We ran r²SCAN on AlN (P63mc) (wurtzite structure, under a constant hydrostatic pressure of 4 GPa, in tension along [0001], other stresses relaxed, stress and strain counted from the hydrostatic state) and found that its transverse strain (perpendicular to the load and to [2-1-10], at 1% tensile strain) is -0.2 %, its transverse strain (perpendicular to the load and to [2-1-10], at 2.5% tensile strain) is -0.5 %, its transverse strain (perpendicular to the load and to [2-1-10], at 5% tensile strain) is -0.8 %, its transverse strain (perpendicular to the load and to [2-1-10], at 7.5% tensile strain) is -1.1 %, its transverse strain (perpendicular to the load and to [2-1-10], at 10% tensile strain) is -1.3 % and its transverse strain (perpendicular to the load and to [2-1-10], at 12.5% tensile strain) is -1.5 %. When elemental silicon (No. 227) (pulled along [100] under a steady isostatic pressure of 4 GPa, otherwise free to deform, stress and strain zeroed after pressurization) is calculated with r²SCAN, the transverse strain (perpendicular to the load and to [010], at 15% tensile strain) is -3.3 %, the transverse strain (perpendicular to the load and to [010], at 17.5% tensile strain) is -3.7 %, the transverse strain (perpendicular to the load and to [010], at 20% tensile strain) is -4.1 %, the transverse strain (perpendicular to the load and to [010], at 22.5% tensile strain) is -4.5 %, the transverse strain (perpendicular to the load and to [010], at 25% tensile strain) is -5.3 % and the transverse strain (perpendicular to the load and to [010], at 27.5% tensile strain) is -6.6 %. We ran r²SCAN on gallium(III) nitride (No. 186) (wurtzite, uniaxial compression along [0001], all other stress components relaxed) and found that its transverse strain (perpendicular to the load and to [2-1-10], at 12% compressive strain) is 3.4 %, its transverse strain (perpendicular to the load and to [2-1-10], at 12.8% compressive strain) is 3.8 %, its transverse strain (perpendicular to the load and to [2-1-10], at 14% compressive strain) is 4.3 % and its transverse strain (perpendicular to the load and to [2-1-10], at 16% compressive strain) is 5.4 %.